First-principles data

Calculations on H in Rh doped with 10 ppm Ir under −1.5 GPa at T = 175 °C with PBE with harmonic solubility and trapping (remark: positive pressure is hydrostatic tension) yield a common logarithm of the apparent Sieverts' law solubility coefficient in mol/(m³ √Pa) of -3.12. Calculations on hydrogen in tungsten with 100 ppm of hafnium at 315°C with PBE with harmonic solubility and trapping yield a common logarithm of the apparent Sieverts' law solubility coefficient in mol/(m³ √Pa) of -8.85. Calculations on hydrogen in copper with 1000 ppm of titanium at 275°C with PBE with harmonic solubility and trapping yield a common logarithm of the apparent Sieverts' law solubility coefficient in mol/(m³ √Pa) of -4.57. Calculations on hydrogen in aluminum with 1000 ppm of yttrium at 150°C with PBE with harmonic solubility and trapping yield a common logarithm of the apparent Sieverts' law solubility coefficient in mol/(m³ √Pa) of -8.20. With PBE with harmonic solubility and trapping, we obtain for D in an Ir-based matrix with 220 ppm Ru solute (T = 530 °C) a common logarithm of the apparent Sieverts' law solubility coefficient in mol/(m³ √Pa) of -6.20. With PBE with harmonic solubility and trapping, we obtain for hydrogen in copper with 2000 ppm of yttrium at 300°C a common logarithm of the apparent Sieverts' law solubility coefficient in mol/(m³ √Pa) of -4.18.